First-principles data

DFT (LDA) gives CaPb4S5 in Immm a hole effective mass mh* harmonically averaged over directions of 0.188 m_0, an arithmetic mean of the Voigt and Reuss shear moduli of 35.70 GPa, a polycrystalline Young's modulus (Hill) of 90.62 GPa, a polycrystalline Poisson's ratio ν (Hill average) of 0.269 and a polycrystalline longitudinal sound velocity of 4.049 km/s.

DFT (LDA) predicts that BaSrSO in I-4m2 has a hole effective mass mh* harmonically averaged over directions of 0.598 m_0 and a highest zone-center phonon frequency of the computed cell of 382.4 cm⁻¹.

rev-vdW-DF2 predicts that a free-standing 2D crystal of WMoS2Se2 in Pmc2_1 (1 layer) has a hole effective mass mh* harmonically averaged over directions of 0.530 m_0.

DFT-r2SCAN predicts that MgPb3S4 in R-3m has a hole effective mass mh* harmonically averaged over directions of 0.214 m_0.